Computed values

- Pb4SnTe4S [C2/m]: DFT (PBEsol) (remark: doubtful: the gap is so narrow that the bands may be inverted) me* 0.11 m0
- 1T-tin(IV) sulfide, nanosheet, 2 layers: PBEsol+D3(BJ) me* 0.37 m0
- Cs2SiCl5F [I4mm]: r²SCAN+rVV10 me* 0.66 m0
- Sr4H7F [P-43m]: r2SCAN meta-GGA me* 0.58 m0